Calculated properties

compound & space group & case & theory & mean outward shift of the defect site's first shell of neighbours [Å] & largest shift of a host atom [Å] \\
\hline
ordered Ga0.25Al0.75N & P3m1 & neutral Al monovacancy (V_Al) (site 2 of 3), 32-atom cell & LDA & 0.218 & 0.225 \\
ScNbO4 & Pmc21 & neutral Sc monovacancy (V_Sc), 24-atom cell & PBE & 0.061 & 0.164 \\
Li2TaNbO6 & R3 & neutral Li-on-Ta antisite, 40-atom cell & PBE & 0.110 & 0.270 \\
In5AlSb6 & Pmm2 & neutral In on the Sb site (In_Sb) (site 3 of 4), 24-atom cell & PBEsol & -0.019 & 0.050 \\
In3GaSe4 & P3m1 & neutral Se vacancy (site 3 of 4), 32-atom cell & PBE+D3(BJ) & -0.277 & 0.283 \\
AuIn4 & I4/mmm & neutral Au monovacancy (V_Au), 25-atom cell & r²SCAN & -0.047 & 0.374 \\
ordered Ge0.75Si0.25 & P-6m2 & neutral Ge monovacancy (V_Ge) (site 3 of 3), 32-atom cell & r²SCAN & -0.127 & 0.222 \\
pyrochlore Ir2Pb2O7 & - & neutral O monovacancy (V_O) (4-fold site), 44-atom cell & PBEsol & -0.086 & 0.210 \\
rutile-type SiO2 & - & neutral Si monovacancy (V_Si), 24-atom cell & PBEsol & 0.107 & 0.136 \\
ThTi2O6 & C2/c & neutral Th on the Ti site (Th_Ti), 36-atom cell & r²SCAN & 0.208 & 0.541 \\
TiWN & P3m1 & neutral Ti monovacancy (V_Ti), 27-atom cell & PBE & 0.015 & 0.053 \\
Cu2AlSn & P-6m2 & neutral Al monovacancy (V_Al), 32-atom cell & PBEsol & 0.062 & 0.126 \\
ordered Sn0.375Ge0.625 & P3m1 & neutral Sn monovacancy (V_Sn) (site 2 of 3), 32-atom cell & PBEsol & -0.510 & 0.516 \\
CdS & I4/mmm & neutral Cd monovacancy (V_Cd), under +3% of biaxial strain in the (001) plane, 32-atom cell & PBEsol & 0.159 & 0.189 \\
In4Al2As5Sb & Cm & neutral Sb-on-As antisite (site 4 of 5), 36-atom cell & r²SCAN & 0.133 & 0.156 \\
ordered Sn0.125Ge0.125Si0.75 & P-42m & neutral Sn on the Si site (Sn_Si) (next to 1 Ge, 2 Si and 1 Sn), 32-atom cell & PBE & 0.173 & 0.178 \\
LuYAl2O6 & Imm2 & neutral Lu vacancy, 40-atom cell & PBE & 0.177 & 0.178 \\
ordered Ge0.125Si0.875 & P-43m & neutral Ge monovacancy (V_Ge), 32-atom cell & PBE & -0.131 & 0.131 \\
WTiSe4 & P-6m2 & neutral Se monovacancy (V_Se) (next to 3 W), 24-atom cell & rev-vdW-DF2 & -0.063 & 0.076 \\
RhF3 & R-3c & neutral F monovacancy (V_F), 32-atom cell & PBEsol & -0.086 & 0.126 \\
CoNiCu & P3m1 & neutral Co on the Ni site (Co_Ni), 27-atom cell & PBEsol & -0.005 & 0.011 \\
Na2MoO4 & Fd-3m & neutral Mo vacancy, 28-atom cell & r²SCAN & -0.475 & 0.475 \\
zinc-blende InP & F-43m & neutral P vacancy, 32-atom cell & PBEsol & -0.253 & 0.253 \\
ordered CsCl0.5Br0.5 & P4/mmm & neutral Br monovacancy (V_Br), under +1.2% of biaxial strain in the (001) plane, 32-atom cell & PBEsol & 0.003 & 0.013 \\
ordered GaTe0.5Se0.5 & P63mc & neutral Se on the Te site (Se_Te), 32-atom cell & r2SCAN+D3(BJ) & -0.057 & 0.057 \\
BaTiO3 & Pm & neutral Ti monovacancy (V_Ti), 30-atom cell & PBEsol & 0.181 & 0.274 \\
Pt2CuAl & P4/mmm & neutral Pt monovacancy (V_Pt), 32-atom cell & PBEsol & -0.047 & 0.057 \\
TaWS2Se2 & P3m1 & neutral Se monovacancy (V_Se) (next to 3 W), 24-atom cell & PBE+D3(BJ) & -0.059 & 0.069 \\
BiSb3SeTe5 & Cm & neutral Te monovacancy (V_Te) (site 4 of 5), 30-atom cell & PBE+D3(BJ) & -0.176 & 0.692 \\
ordered In0.2Ga0.4Al0.4N & R3m & neutral Ga monovacancy (V_Ga) (site 2 of 2), 30-atom cell & PBEsol & 0.229 & 0.245 \\
TaMoS2Te2 & P-6m2 & neutral Mo monovacancy (V_Mo), 24-atom cell & PBE+D3(BJ) & 0.044 & 0.067 \\
YGaAl2N4 & P-42m & neutral Ga-on-Al antisite, 32-atom cell & PBEsol & 0.054 & 0.057 \\